Calculated properties

RPA@r2SCAN run on CuAg3Sb4 (space group Cm) (remark: doubtful: it includes the strain energy of another functional's geometry) finished: energy of formation = 0.16 eV/atom
GGA-PBEsol run on LaAuAl (space group Imm2) finished: density of states within about 0.2 eV of the Fermi level = 0.645 states/eV per atom, shear modulus (Hill average) = 31.64 GPa, Young's modulus (Hill average) = 83.62 GPa, Poisson's ratio (Hill average) = 0.321, longitudinal speed of sound in a polycrystal = 3.687 km/s, transverse speed of sound in a polycrystal = 1.892 km/s
HSE run on GeC (space group P42/mnm) finished: mean electron mass = 0.35 m_e
GGA-PBEsol run on SrCu2GeS4 (space group P3221), neutral S self-interstitial (S_i), 24-atom cell, from the pure elements finished: defect formation energy = 0.82 eV
r²SCAN run on Rh4Ni (space group I4/mmm), neutral C interstitial, 25-atom cell finished: largest shift of a host atom = 0.179 Å
DFT-LDA run on In4Al2P5Sb (space group P1) finished: calculated widest gap near the Fermi level = 0.411 eV, calculated gap between filled and empty levels = 0.411 eV
GGA-PBEsol run on Hf10ZrTiSn4Ge2 (space group Imm2) finished: volume = 20.5 Å³/atom
DFT-LDA run on Na2TlBiI6 (space group R3), neutral I vacancy defect (Vac_I) (site 1 of 2), 30-atom cell, from the pure elements (remark: doubtful: it includes the strain energy of another functional's geometry) finished: defect formation energy = 2.51 eV
DSH run on Mg2InSbN4 (space group Pmn21), Ge substituting for Sb, 1 in 4 (remark: doubtful) finished: calculated widest gap near the Fermi level = 1.427 eV
HSE run on Zn5S2Te3 (100) (space group I-4m2), 8.2 Å film finished: mean distance to the nearest neighbour = 2.455 Å, distance between the film's outermost nuclei = 7.419 Å, shortest distance between two atoms = 2.289 Å
r2SCAN+SOC run on Nb16CuPt (space group Cmmm) (remark: doubtful: it includes the strain energy of another functional's geometry) finished: energy of mixing from Nb8Pt and Nb8Cu in the Fmmm structure = 1.123 meV/atom
MS1 run on Mg2FeO4 (space group Fddd), neutral O self-interstitial (O_i), 28-atom cell, from the pure elements (remark: doubtful: it includes the strain energy of another functional's geometry) finished: defect formation energy = 1.67 eV
r2SCAN+D3(BJ)-ATM run on LaAl3O6 (space group C2/c) finished: volume = 12.9 Å³/atom
HISS run on B1 ZrN, Li-on-Zr substitution (Li_Zr), 6.25% Li finished: density of states within about 0.4 eV of the Fermi level = 0.254 states/eV per atom
r²SCAN run on CaMgAuIn (space group C2/m) finished: calculated band gap = 0.00 eV
HSE run on Ti3AlB4 (space group Pmmm), neutral Ti vacancy defect (Vac_Ti) (12-fold site), 32-atom cell, from the pure elements (remark: doubtful: it includes the strain energy of another functional's geometry) finished: defect formation energy = 5.67 eV